{"compound": "NiPtAg₃Fe₅", "space_group": "Pmm2", "method": "PET-OMat-S (machine-learned potential)", "remark": "doubtful: the cell and its end members may not have kept one structure", "mixing energy relative to Fe₅Pt₄Ni and Fe₅Ag₄Ni in the Pmmm structure [meV/atom]": -2.737}
{"compound": "NiPt₃AgFe₅", "space_group": "Pmm2", "method": "GAM", "remark": "doubtful: it includes the strain energy of another functional's geometry", "mixing energy relative to Fe₅Pt₄Ni and Fe₅Ag₄Ni in the Pmmm structure [meV/atom]": -6.324}